Calculations on a gold atom occupying a palladium lattice site (4-fold site) in Pd2Si (palladium silicide) in P31m, #157 (site fraction 1/18) with MS0 yield a mean density of states in a window of roughly ±0.4 eV centred on EF of 0.167 states/eV per atom. With DFT-LDA, we obtain for Co3Rh2NiAl6 in Immm (remark: doubtful: the average over energy may be far from the value at the Fermi level itself, and can even change the other way) a mean density of states in a window of roughly ±0.4 eV centred on EF of 0.480 states/eV per atom.